First-principles data

rev-vdW-DF2 run on Al(CH3)Cl(ads) → AlCl(ads) + CH3(ads) on mixed-terminated (Al/Co) CoAl(110) (remark: this method missed its lab check) finished: activation barrier from the adsorbed reactant = 0.31 eV
DFT (r2SCAN) run on amorphous InGaZnO4 of low density (4.75 g/cm³), In atom (neighbours O at 2.04, 2.09, 2.09 and 2.52 Å; H at 1.75 Å; nearest metal Zn at 3.05 Å; 1.75 Å from the defect) at an O vacancy holding two H (charge 0; as two H on metals; the missing O was bonded to 1 In, 1 Ga and 1 Zn; nearest metals Ga at 2.0 Å, Zn at 2.2 Å, In at 2.2 Å, Ga at 3.0 Å and Zn at 3.7 Å) (remark: such values missed their lab check, which had only other elements; a learned potential made the glass) finished: quadrupole coupling C_Q of ¹¹⁵In = -285 MHz, field-gradient asymmetry η = 0.60